Within a collision-limit estimate on ωB97M-V//PBE0-D3(BJ), the gas-phase reaction AlCl2(dmae) → AlCl2 + dmae (dmae: 2-dimethylaminoethoxo) (remark: not checked against measurements) is found to have an upper-limit estimate of log10(k_∞ / s⁻¹) at T = 200 °C of -45.7, an upper-limit estimate of log10(k_∞ / s⁻¹) at T = 300 °C of -34.1 and an upper-limit estimate of log10(k_∞ / s⁻¹) at T = 400 °C of -25.9.

SiHI3(ads) → SiI3(ads) + H(ads) on Si-terminated tetragonal MoSi2(112) was studied in RPBE//rev-vdW-DF2 (remark: a pose with a barely broken bond is lower; further bonds break past the saddle; the reactant is unbound in this method, so this means little), where its barrier height from the adsorbed reactant to the transition state equals 0.24 eV.

Within HSE06 hybrid DFT, V_O near the a-ZrO2/a-Al2O3 interface (mixed Al/Zr coordination (2 Al, 1 Zr), 0.5 Å inside a-Al2O3 from interface 2) (remark: one site in one model; a nearby site is lower; a lower state of another sort isn't counted; a lower structure may be missing; this method missed its lab check; includes rebonding) is found to have a vertical transition level relative to the a-ZrO2 valence band maximum, q = +1 → +2 of 1.59 eV, an E_relax after vertical transition (+1 → +2) of 1.37 eV and a configuration-coordinate difference ΔQ between the +2 and +1 charge states of 11.9 amu^½ Å.

the Al adatom on the CsCl-type RhAl(210) surface with Al termination (unreconstructed, termination with the lowest surface energy) was studied in r2SCAN + transition-state theory with r2SCAN vibrations (remark: this method missed its lab check on pure metals' adatoms; uses lower magnetic states in which it wasn't relaxed), where its log10 D_defect (cm²/s) at 300 °C, ⊥ [001] equals -11.6, its decimal logarithm of the thickness-weighted surface mass diffusivity δD in cm³/s at 100 °C, across [001], in the stoichiometric crystal equals -43.0, its decimal logarithm of the thickness-weighted surface mass diffusivity δD in cm³/s at 300 °C, across [001], in the stoichiometric crystal equals -31.0 and its decimal logarithm of the thickness-weighted surface mass diffusivity δD in cm³/s at 400 °C, across [001], in the stoichiometric crystal equals -27.7.

Within HSE06 hybrid DFT, polar Pca2₁ ZrO2 with cation-site fractions of 3.12% Zn and 3.12% W (fully relaxed, one Zr30ZnWO64 special quasirandom structure (SQS), single-domain, x_1 along the long axis and x_3 along P, with P referenced to fluorite) (remark: not checked against measurements) is found to have a second-order elastic constant C44 of 84 GPa, a second-order elastic constant C55 of 72 GPa and a second-order elastic constant C66 of 107 GPa.

the reaction SiOBr(g) + e⁻ → SiBr⁺(g) + O⁻(g) + e⁻ was studied in CCSD(T)//ωB97X-D3(BJ) (remark: not checked against measurements), where its 0 K thermochemical threshold energy equals 11.44 eV.

The coherent twin boundary with (111) as the twin plane in cadmium(II) telluride (CdTe) (F-43m) (ortho-twin, ε_⊥ = −3%, work term at constant σ_⊥ included) was studied in HSE06 on r2SCAN geometries, where its −eΔφ across the fault, going toward the cation face (φ = electrostatic potential) equals 0.011 eV.

the reaction WCl5(C2H4)(g) + e⁻ → WCl5⁺(g) + C2H4(g) + 2e⁻ was studied in ωB97M-V//ωB97X-D3(BJ) (remark: not checked against measurements), where its 0 K thermochemical threshold energy equals 9.15 eV.

a peroxide defect (q = +2) formed by hole self-trapping in amorphous In-Ga oxide with In:Ga = 1:2 (residing within a few Å of oxygen at the upper edge of the valence band, initially bound to gallium at 1.84, 1.87 and 1.89 Å, E_F at the bottom of the conduction band, relative to the film without defects) was studied in DD-PBE0 (remark: a learned potential made the glass; not checked against measurements, and a related check on crystals missed; one site in one model), where its formation energy of the defect in the +2 charge state equals 4.87 eV.

The reaction Mo(CO)6 → Mo(CO)5* + CO* at a full inhibitor layer of bis(dimethylamino)dimethylsilane (bound by SiMe2(NMe2)2 → SiC4H12N* + C2H6N*; 1.3 per nm²) on bare W(110) (1.48 nm² cell) was studied in r2SCAN+rVV10 (remark: other bonds change too; the inhibitors move aside, over an unknown barrier), where its Bader atomic charge of the Mo atom taking part in the reaction, at the transition state equals 1.34 e and its Bader atomic charge of the C atom taking part in the reaction, at the transition state equals 0.20 e.

Within HSE06 ΔSCF on r2SCAN+rVV10 geometries, a C atom (in C10H14IrO4; bonded to 3 H and C; one of 4 alike) of the adsorbed product of the step O-H* + Ir(acac)3 → O-Ir(acac)2* + Hacac on hydroxylated α-Al2O3(0001) (15.3 bridging OH/nm²) (at a coverage of 0.73/nm²) (remark: not checked against measurements; the product may have lower forms) is found to have a core-level C 1s binding-energy shift (relative to C bonded to 3 H and C in gaseous Ir(acac)3) of -1.02 eV.

Within ωB97M-V//PBE0-D3(BJ), gaseous RuOF4 is found to have a spin multiplicity (2S + 1) of the lowest-energy spin state of 1.

Within rev-vdW-DF2, ZrCl4 adsorbed on the clean Co(0001) surface (molecularly adsorbed at 1.19 per nm²) is found to have a shortest bond from adsorbate Zr to surface Co of 2.26 Å.

Li adatom on free-standing O-doped 1H-MoS2 monolayer (one upper-face S replaced by O) was studied in rev-vdW-DF2 on r2SCAN+rVV10 geometries (remark: not checked against measurements), where its penetration barrier from above, relative to the landing site equals 5.12 eV and its penetration barrier from below, relative to the landing site equals 4.71 eV.

thermal atomic layer deposition of molybdenum on Mo(110) from sequential pulses of bis(toluene)molybdenum and NH3 (doses: 10 Pa for 2 s then 100 Pa for 10 s, with 5 s purges) was studied in a mean-field microkinetic model on rev-vdW-DF2 (worse than guessing on published processes) (remark: this model missed its lab check; the model has no sink for the precursor's carbon, so any that stays limits growth; no growth of Mo, with solid MoC favoured; that may be false, as this functional puts deposition too far uphill), where its net areal density of Mo atoms added per cycle at 200 °C equals 0.00 atoms/nm².

gaseous Si(vinyl)F3 (name: trifluoro(vinyl)silane) was studied in B2GP-PLYP-D3(BJ)//ωB97X-D3(BJ) (remark: not checked against measurements), where its ionization energy without geometry relaxation equals 11.34 eV and its adiabatic ionization energy (AIE) equals 10.62 eV.